DFT results

Formula & Symmetry & Case & Method & Result \\
\hline
NbTi$_{2}$Ge$_{3}$ & No. 187 & - & GGA-PBEsol & resistivity times mean free path, ρλ (along c) 27.78 10⁻¹⁶ Ω m² \\
CoNi$_{2}$Cs$_{2}$S$_{4}$ & No. 69 & - & GGA-PBEsol & highest zone-centre vibration of the computed cell 383.1 cm⁻¹; largest spin moment on one atom 0.882 μB \\
AlB3N4 & P-43m & at 4 GPa & DD-RSH-CAM & calculated band gap 5.84 eV \\
chalcopyrite-type CuPN$_{2}$ & - & uniaxial strain ∥ [001]: -2.4% & HISS & calculated band gap 3.96 eV \\